HSE06+SOC run on Hg0.625Mg0.375S0.375Te0.625/MgSe0.25Te0.75 interface grown on MgSe0.375Te0.625(001) finished: conduction band offset Ec(MgSe0.25Te0.75) − Ec(Hg0.625Mg0.375S0.375Te0.625) = 1.514 eV, valence band offset Ev(Hg0.625Mg0.375S0.375Te0.625) − Ev(MgSe0.25Te0.75) = 0.521 eV, calculated Eg(Hg0.625Mg0.375S0.375Te0.625) = 0.798 eV, calculated Eg(MgSe0.25Te0.75) = 2.833 eV
r2SCAN run on NiSi2 contact to Si(111), with Mg segregated at the interface finished: interfacial energy γ = 0.38 J/m^2
r²SCAN+rVV10 with HSE06 band edges run on Pmmn CrSBr(001) on R-3 CaMgC2O6(10-11) finished: valence band offset Ev(CrSBr) − Ev(CaMgC2O6) = 0.33 eV, conduction band offset Ec(CrSBr) − Ec(CaMgC2O6) = -5.13 eV
r²SCAN+rVV10 with HSE06 band edges run on PdSe2/TiNBr heterobilayer (remark: unreliable, as it has next to no gap; this method failed a lab check: barrier for holes) finished: valence band offset Ev(TiNBr) − Ev(PdSe2) = -0.863 eV
r²SCAN+rVV10 run on Au(110)/LiTa3O8(110) interface finished: minimum atom–atom distance between film and substrate = 2.37 Å, interfacial dipole = 1.21 eV
r2SCAN run on Ru2Si contact to Si(110), with Bi segregated at the interface finished: interfacial energy γ = 0.02 J/m^2
r²SCAN+rVV10 with HSE06 band edges run on InGaP2(112) [zincblende (110)]/ScAuSn(110) heterostructure finished: valence band offset Ev(InGaP2) − Ev(ScAuSn) = -1.10 eV, conduction band offset Ec(InGaP2) − Ec(ScAuSn) = 0.52 eV
r²SCAN+rVV10 run on MgSiN2(010)–Ag(001) interface finished: interlayer distance at the interface = 2.09 Å